DFT results

Crystal  Space group  Method  Electron mass in the lightest direction [mₑ]  Electron mass in the heaviest direction [mₑ]  Density-of-states mass of the electrons [mₑ]  Electrons' distance to the next band at their edge [eV]  Electrons' least distance to the next band, among the states near their edge [eV]  Hole mass in the lightest direction [mₑ]  expt.
zinc-blende ZnSe  F-43m  r²SCAN  0.13  0.13  0.13  4.45  4.30  0.65  electron mass = 0.17 m_e (cubic), hole mass = 0.6 m_e (zincblende, 300 K)